{"compound": "hcp Cu", "space_group": "P63/mmc", "system": "(11-20) surface, 7.7 Å film", "method": "LDA (VWN)", "electronic density of states near the Fermi level (within about 0.2 eV) [states/eV per atom]": 0.390}
{"compound": "TiVO4", "space_group": "P-421m", "system": "(100) surface plane, 6.9 Å film", "method": "PBE+U", "largest local magnetic moment (spin contribution) [μB]": 1.647}
{"compound": "GeSb2S2Te2", "space_group": "R3m", "method": "rev-vdW-DF2", "volume per atom [Å^3/atom]": 26.6}
{"compound": "α-germanium monotelluride", "space_group": "R3m", "system": "(11-20) surface plane, 22.9 Å film", "method": "HSEsol", "calculated smallest valence-to-conduction band gap at the same k-point [eV]": 0.690}
{"compound": "RuFe", "space_group": "Pm-3m", "system": "(110) surface, 10.5 Å film", "method": "vdW-DF-cx", "E_vac − EF [eV]": 5.01}
{"compound": "TiNbGe2", "space_group": "Cmmm", "system": "(010) surface plane, 4.7 Å film", "method": "PBEsol", "E_vac − EF [eV]": 3.85}
{"compound": "InAlPAs", "space_group": "P3m1", "method": "PET-MAD-S 1.6 (machine-learned potential)", "formation enthalpy [eV/atom]": -0.48}
{"compound": "ordered Hf0.5Zr0.5O2", "space_group": "I41/a", "system": "V(O)^0, 24-atom cell", "method": "PBE", "calculated widest band gap in the vicinity of the Fermi level [eV]": 2.480, "calculated E_gap (HOMO-LUMO) [eV]": 0.998}
{"compound": "α-germanium monoselenide", "space_group": "Pnma", "system": "2D sheet, 4 layers", "method": "rev-vdW-DF2", "cleavage energy Ecl [J/m2]": 0.50}
{"compound": "Si3C", "space_group": "R3m", "system": "(11-20) surface plane, 9.9 Å film", "method": "PBEsol", "mean distance to the closest neighbouring atom [Å]": 2.000, "height difference between the highest and lowest nuclei in the film [Å]": 9.916, "separation of the closest pair of atoms [Å]": 1.830}
{"compound": "fluorite-type nickel disilicide", "system": "Bi(Si), 25% Bi", "method": "PBE", "electronic density of states near the Fermi level (within about 0.4 eV) [states/eV per atom]": 0.418}
{"compound": "VRe2TaO8", "space_group": "Cmmm", "system": "v(Re)^0, 24-atom cell", "method": "PBE", "average outward movement of the atoms coordinating the defect site [Å]": 0.154, "largest displacement of a host atom [Å]": 0.274}